DFT results

rhombohedral Al4C3 in R-3m, +1% biaxial strain in the (0001) plane, other dimensions held by DFT-PBEsol → E(ε) − E(0) 2.969 meV atom⁻¹, mean in-plane stress σ_∥ (positive = tensile) 4.285 GPa